* SbTe3 (P4/mmm, No. 123): r2SCAN+rVV10 width of hyperbolic range 0.00 eV, mean interband ε2 from 800 to 2500 nm 36
* TaNiPt4 (Cmmm, No. 65): DFT (r2SCAN) width of hyperbolic range 0.00 eV, mean interband ε2 from 800 to 2500 nm 35
* SrScPt2Al (I-4m2, No. 119): DFT (r2SCAN) width of hyperbolic range 0.00 eV, mean interband ε2 from 800 to 2500 nm 23
* Sc5Ir6In (Immm, No. 71): DFT (r2SCAN) width of hyperbolic range 0.00 eV, mean interband ε2 from 800 to 2500 nm 67
* Zn7Al (P-6m2, No. 187): DFT (r2SCAN) width of hyperbolic range 0.00 eV, mean interband ε2 from 800 to 2500 nm 27
* La6SbAs3S2 (C2/m): r2SCAN+rVV10 width of hyperbolic range 0.00 eV, mean interband ε2 from 800 to 2500 nm 1.3
* Ba2SrPt4Sn3 (P-4m2, No. 115): DFT (r2SCAN) width of hyperbolic range 0.00 eV, mean interband ε2 from 800 to 2500 nm 30
* Os3AlSi2 (P4/mmm, No. 123): DFT (r2SCAN) width of hyperbolic range 0.00 eV, mean interband ε2 from 800 to 2500 nm 5.1
* ZrAu2Zn (Pmmn, No. 59): DFT (r2SCAN) width of hyperbolic range 0.00 eV, mean interband ε2 from 800 to 2500 nm 29
* La5IrIn2 (Pbam, No. 55): DFT (r2SCAN) width of hyperbolic range 0.00 eV, mean interband ε2 from 800 to 2500 nm 38
* Sc2RuPtGa4 (Amm2, No. 38): DFT (r2SCAN) width of hyperbolic range 0.00 eV, mean interband ε2 from 800 to 2500 nm 33
* MnNi2 (I41/amd, No. 141): DFT (r2SCAN) width of hyperbolic range 0.00 eV, mean interband ε2 from 800 to 2500 nm 27
* ScAl2 (P63/mmc): DFT (r2SCAN) width of hyperbolic range 0.00 eV, mean interband ε2 from 800 to 2500 nm 36
* Cu2AsO4 (I41/amd, No. 141): r2SCAN+U width of hyperbolic range 0.83 eV, mean interband ε2 from 800 to 2500 nm 0.30
* BaIr2Al3 (Cmcm, No. 63): DFT (r2SCAN) width of hyperbolic range 0.00 eV, mean interband ε2 from 800 to 2500 nm 37
* LaAu6In (Pmm2, No. 25): DFT (r2SCAN) width of hyperbolic range 0.00 eV, mean interband ε2 from 800 to 2500 nm 49
* CaLa3S4 (Cmmm, No. 65): DFT (r2SCAN) width of hyperbolic range 0.00 eV, mean interband ε2 from 800 to 2500 nm 9.8
* SrNi10P6 (Pnma, No. 62): DFT (r2SCAN) width of hyperbolic range 0.00 eV, mean interband ε2 from 800 to 2500 nm 43
* MgCuZn (P-4m2, No. 115): DFT (r2SCAN) width of hyperbolic range 0.00 eV, mean interband ε2 from 800 to 2500 nm 64
* NiI2F2 (Cmmm, No. 65): r2SCAN+U+rVV10 width of hyperbolic range 1.02 eV, mean interband ε2 from 800 to 2500 nm 5.6
* Cu3Zn3Ga (Cmmm, No. 65): DFT (r2SCAN) width of hyperbolic range 0.00 eV, mean interband ε2 from 800 to 2500 nm 33
* LaY2Sn7 (Cmmm): DFT (r2SCAN) width of hyperbolic range 0.00 eV, mean interband ε2 from 800 to 2500 nm 55
* CaAu8Sn2 (Immm, No. 71): DFT (r2SCAN) width of hyperbolic range 0.00 eV, mean interband ε2 from 800 to 2500 nm 55
* CaRh5Sb2 (Immm): DFT (r2SCAN) width of hyperbolic range 0.00 eV, mean interband ε2 from 800 to 2500 nm 39